DFT-r2SCAN gives ScMgPdZn [F-43m] an abs. cross section per particle volume (small sphere in water, 400–700 nm) of 30 μm²/μm³ and an abs. cross section per particle volume (small sphere in water, 700–1350 nm) of 4.0 μm²/μm³. DFT-r2SCAN predicts that SrMg<sub>3</sub>Sn<sub>2</sub> [C2/m, no. 12] (remark: metallic, and in good metals electrons carry most of the heat) has a B/G ratio of 1.80, a longitudinal sound velocity of 4.13 km s⁻¹, a v<sub>t</sub> of 2.33 km s⁻¹, an average acoustic velocity of 2.60 km s⁻¹, a Debye temperature θ<sub>D</sub> of 256 K and a κ<sub>min</sub> of 0.54 W/m-K. DFT-r2SCAN gives Sc<sub>2</sub>Ni<sub>2</sub>BiSb [Pm, no. 6] a stiffness coefficient c<sub>11</sub> of 194 GPa, a stiffness coefficient c<sub>12</sub> of 65.6 GPa, a stiffness coefficient c<sub>13</sub> of 57.4 GPa, a stiffness coefficient c<sub>22</sub> of 195 GPa, a stiffness coefficient c<sub>23</sub> of 57.6 GPa and a stiffness coefficient c<sub>33</sub> of 202 GPa. GW (G0W0@r2SCAN) gives Co(SO<sub>4</sub>)F [P-1, no. 2] a calculated E<sub>g</sub>^dir of 1.93 eV, a calculated E<sub>gap</sub> with SO coupling of 1.92 eV, a renormalisation factor Z at the valence-band maximum of 0.59 and a quasiparticle weight at the conduction band minimum of 0.55. r2SCAN+rVV10 predicts that Hg<sub>2</sub>InSe [C2/m, no. 12] has an abs. cross section per particle volume (small sphere in water, 400–700 nm) of 10 μm²/μm³ and an abs. cross section per particle volume (small sphere in water, 700–1350 nm) of 1.4 μm²/μm³. DFT-r2SCAN gives Er<sub>2</sub>CoGa<sub>8</sub> [P4/mmm, no. 123] (remark: metallic, and in good metals electrons carry most of the heat) a B/G ratio of 1.67, a longitudinal sound velocity of 4.39 km s⁻¹, a v<sub>t</sub> of 2.54 km s⁻¹, an average acoustic velocity of 2.81 km s⁻¹, a Debye temperature θ<sub>D</sub> of 324 K and a κ<sub>min</sub> of 0.79 W/m-K. DFT-r2SCAN gives perovskite EuRhO<sub>3</sub> a bulk elastic modulus of 196 GPa. DFT-r2SCAN gives LaCe<sub>2</sub>PbSn<sub>6</sub> [Cmmm, no. 65] a density of states at the Fermi level of 0.53 per eV per atom.